First-principles data

r2SCAN meta-GGA run on bixbyite In2O3, (Mg(In)–V(In)) defect complex (remark: Mg_In–v_In(-4) may not be converged) finished: (3−/4−) defect level above the top of the valence band = 1.91 eV
r2SCAN with HSE06 band edges run on La3SbO3 (space group C2/m), N(O) center, site 4i at 0.34 0 0.99 (remark: Its formation energy is below zero at every Fermi level, so either the crystal takes up this defect in bulk, or a competing phase that would limit it isn't listed) finished: (0/1−) defect level above the top of the valence band = 0.01 eV, (0/1−) defect level below the bottom of the conduction band = 1.29 eV